Simulation summary

[SevenNet-l3i5 (machine-learned potential)] tetragonal Co2Ni4In2BC (space group I4/mmm): Voigt–Reuss–Hill shear modulus = 31.84 GPa, Hill-averaged Young's modulus = 89.14 GPa, elastic stiffness constant C11 = 180.3 GPa, elastic stiffness constant C12 = 165.1 GPa, elastic stiffness constant C13 = 88.54 GPa, elastic stiffness constant C33 = 292.4 GPa
[AM05] BAlIn2N3P (space group Amm2): enthalpy of mixing ΔH_mix from the Amm2 end members BAl3N3P and BIn3N3P = 49.96 meV atom⁻¹
[HSE06 hybrid DFT] monoclinic SiMoO5 (space group C2/c): average volume per atom = 12.7 Å³/atom
[r2SCAN meta-GGA] FeMn4 (space group I4/m), at 4 GPa: magnetic moment per atom = 0.00 μ_B/atom
[r2SCAN meta-GGA] C15 Cr2Zr (space group Fd-3m): ΔHf = 0.18 eV atom⁻¹
[DFT (PBEsol)] orthorhombic TiNiAl2 (space group Cmcm), with the lattice vectors of ScNiAl2: electron-phonon coupling parameter = 0.576, conduction-electron mean free path at room temperature = 3.040 nm
[r2SCAN meta-GGA] tetragonal ZnRh2NiC (space group P4/mmm) (remark: without LO-TO splitting): top zone-centre optical mode = 583 cm^-1
[r2SCAN meta-GGA] LaCo2GeP (space group I4mm): ρ_calc = 7.333 g/cm³, average nearest-neighbor distance ⟨dNN⟩ = 2.437 Å, lattice constant a = 4.032 Å, unit-cell parameter c = 10.04 Å, average distance from the La site to its 12 nearest neighbors = 3.171 Å
[HSE06 hybrid DFT] tetragonal ThGeSe (space group I4/mmm): average volume per atom = 23.9 Å³/atom
[r2SCAN meta-GGA] monoclinic MgSiP2O8 (space group C2/m): hole eff. mass (directional harmonic avg.) = 1.733 m_0
[DFT (PBEsol)] triclinic SrCu2GeS3Se (space group P1): compression modulus = 42 GPa
[SevenNet-l3i5 (machine-learned potential)] orthorhombic ZrRuCuZn (space group Pmmm) (remark: doubtful: it relaxed to a cell whose proportions differ from the given one's by over 8%): compression modulus = 146 GPa
[HSE06 hybrid DFT] trigonal MgCd2Zn3Se6 (space group P3m1), with the lattice vectors of MgCd2Zn3S6: calculated smallest direct gap = 2.171 eV
[DSH] LiRbS (space group P42/mmc): calculated band gap = 3.63 eV
[DD-PBE0] rhombohedral InAl3As2Sb2 (space group R3m), 3 GPa: calculated smallest direct gap = 1.123 eV
[PBEsol+D3(BJ)] tetragonal RbK4CuO2Se (space group P4/mmm): calculated band gap = 1.12 eV